With PET-OMat-S (machine-learned potential), we obtain for a beryllium dopant on a silicon site (BeSi) in chalcopyrite zinc silicon arsenide (1-in-8 replacement) a substitutional energy of 0.64 eV.

Calculations on a scandium dopant on a strontium site (Sc_Sr) (6-fold site) in palmierite-type strontium orthovanadate (1-in-12 replacement) with optPBE-vdW (remark: doubtful: it includes the strain energy of another functional's geometry) yield a substitutional energy of 1.79 eV.

With DFT-r2SCAN, we obtain for a copper dopant on a nickel site (CuNi) (site 3 of 3) in orthorhombic Co-Pd-Ni compound CoPdNi₆ (Cmmm, orthorhombic) (1-in-24 replacement) a substitutional energy of 0.24 eV.

With optB88-vdW, we obtain for a nitrogen dopant on a sulfur site (NS) (site 1 of 3) in trigonal W₃NbS₃Se₅ (P3m1, trigonal) (1-in-9 replacement) (remark: doubtful: it includes the strain energy of another functional's geometry) a substitutional energy of 1.59 eV.

With SevenNet-0 (machine-learned potential), we obtain for a silver dopant on an aluminum site (AgAl) in tetragonal Ru-Al compound RuAl₂ (I4/mmm, tetragonal) (1-in-18 replacement) a substitutional energy of 1.74 eV.

With DFT-r2SCAN, we obtain for a cadmium dopant on a gold site (CdAu) in orthorhombic Y-Au-Al compound YAuAl (Pnma, orthorhombic) (1-in-8 replacement) a substitutional energy of 1.45 eV.

With PET-OMat-S (machine-learned potential), we obtain for a silicon dopant on a gallium site (SiGa) in triclinic GaIn₃P₂Sb₂ (P1, triclinic) (1-in-4 replacement) a substitutional energy of 0.92 eV.

Calculations on a tantalum dopant on a hafnium site (TaHf) in cubic HfK₂TeO₆ (Fm3̄m, cubic) (1-in-4 replacement) with PET-MAD-S 1.6 (machine-learned potential) yield a substitutional energy of 1.53 eV.

Calculations on Y substituting for Lu in LuPt2Si2 (P4/nmm) (1 in 8) with DFT-PBEsol yield a substitutional energy of -0.45 eV.

With DFT-r2SCAN, we obtain for a rhenium dopant on a molybdenum site (Re_Mo) (site 2 of 3) in tetragonal Nb-V-Mo compound NbVMo₆ (P4/mmm, tetragonal) (1-in-24 replacement) a substitutional energy of -0.30 eV.

Calculations on a ruthenium dopant on an iron site (RuFe) in cubic Fe-Pd compound FePd₇ (Fm3̄m, cubic) (1-in-4 replacement) with DFT-PBEsol (remark: doubtful) yield a substitutional energy of 1.25 eV.

Calculations on Al substituting for Ge (3-fold site) in LaPtGe2 (P21/m) (1 in 16) with DFT-HSE06 (remark: doubtful: it includes the strain energy of another functional's geometry) yield a substitutional energy of 0.14 eV.

With DFT-r2SCAN, we obtain for a barium dopant on a cesium site (BaCs) (3-fold site) in triclinic cesium indium sulfide (Cs₄In₂S₅) (P1̄, triclinic) (1-in-16 replacement) a substitutional energy of 0.03 eV.

With DFT-r2SCAN, we obtain for a gallium dopant on a palladium site (GaPd) in orthorhombic palladium boride (Pd₂B) (Pnnm, orthorhombic) (1-in-16 replacement) a substitutional energy of 1.45 eV.

With DFT-r2SCAN, we obtain for an iron dopant on a palladium site (FePd) in tetragonal Co-Pd-Zn compound CoPdZn₆ (P4/mmm, tetragonal) (1-in-4 replacement) a substitutional energy of 1.03 eV.

With DFT-r2SCAN, we obtain for a beryllium dopant on a magnesium site (BeMg) in chalcopyrite magnesium silicon phosphide (I4̄2d, tetragonal) (1-in-10 replacement) a substitutional energy of 0.97 eV.

With DFT (LDA), we obtain for an oxygen dopant on a chlorine site (OCl) (site 1 of 2) in monoclinic AuCs₄HCl₂ (P2/m, monoclinic) (1-in-8 replacement) (remark: doubtful: it includes the strain energy of another functional's geometry) a substitutional energy of 3.23 eV.

With DFT-r2SCAN, we obtain for a mercury dopant on a gold site (Hg_Au) in tetragonal V-Mo-Au compound V₂MoAu (P4/mmm, tetragonal) (1-in-8 replacement) a substitutional energy of 0.66 eV.

Calculations on Ge substituting for C (site 3 of 3) in Ti8C5 (R-3m) (1 in 10) with MS1 (remark: doubtful: it includes the strain energy of another functional's geometry) yield a substitutional energy of 3.85 eV.

Calculations on an antimony dopant on a germanium site (SbGe) (site 3 of 3) in orthorhombic calcium tantalum platinum germanide (Ca₂TaPt₃Ge₄) (C222, orthorhombic) (1-in-12 replacement) with r2SCAN+SOC (remark: doubtful: it includes the strain energy of another functional's geometry) yield a substitutional energy of 0.23 eV.

Calculations on a tin dopant on a zinc site (SnZn) in cubic zinc telluride (F4̄3m, cubic) (1-in-16 replacement) with SevenNet-l3i5 (machine-learned potential) yield a substitutional energy of 0.95 eV.

Calculations on Si substituting for P in In4NPAs2 (Pmm2) (1 in 4) with DFT-PBEsol yield a substitutional energy of 1.49 eV.

With PET-OMat-S (machine-learned potential), we obtain for a copper dopant on a palladium site (CuPd) (next to 3 Ag, 6 Pd and 5 Sc) in rhombohedral Sc-Pd-Ag compound Sc₃Pd₄Ag (R3̄m, rhombohedral) (1-in-16 replacement) a substitutional energy of 1.14 eV.

Calculations on a selenium dopant on a sulfur site (SeS) (site 4 of 8) in triclinic tantalum tungsten tin sulfide (Ta₂WSnS₈) (P1, triclinic) (1-in-16 replacement) with optB88-vdW (remark: doubtful: it includes the strain energy of another functional's geometry) yield a substitutional energy of 0.51 eV.